First-principles data

ωB97X-D3(BJ) gives gaseous SiClBrI⁻ (singlet, anion of: bromochloroiodosilyl radical) a r(Si-Cl) of 2.168 angstrom, a r(Si-Br) of 2.358 angstrom, a r(Si-I) of 2.590 angstrom, a Br–Si–Cl angle of 97 degrees, a Br–Si–I angle of 97 degrees and a Cl–Si–I angle of 97 degrees.
ωB97M-V/SMD//B3LYP-D4 predicts that the third transition state in the aqueous cleavage of the Si-O bond of Si(OH)3-OSi(OH)3 (a cluster model of SiO2) by HF with HCl (3 further explicit waters, etchant at 1 mol/L, its parts already together, associative path; at this point: Si-O breaks) has a Si-O Wiberg bond order (bond to the leaving group) of 0.20, an IAO charge on the central Si atom of 1.97 e and a leaving O atom charge (IAO) of -0.88 e.
HSE06 on r2SCAN geometries predicts that an In atom (neighbours O at 2.02, 2.05, 2.13, 2.14 and 2.62 Å; nearest metal Zn at 3.08 Å; 2.41 Å from the defect) at an O vacancy (charge +2; the missing O was bonded to 3 In and 1 Zn; nearest metals In at 2.2 Å, In at 2.4 Å, In at 2.8 Å, In at 3.3 Å and Zn at 3.5 Å) in reduced-density amorphous InGaZnO$_{4}$ (ρ = 5.53 g cm⁻³) (remark: such values missed their lab check, which had only other elements; a learned potential made the glass; includes a lasting rearrangement of the glass) has a ¹¹⁵In quadrupolar coupling constant C_Q of -367 MHz and a quadrupolar asymmetry parameter η$_{Q}$ of 0.32.
hybrid DFT (HSE06) predicts that a vacancy of C in 4H-SiC (P63mc) (on the quasi-cubic site of C, net spin 0 μB at charge +2 and 1 μB at charge +1) has a charge-state transition level (2+/+) referenced to the VBM of 1.67 eV and a charge-state transition level (2+/+) under the CBM of 1.47 eV.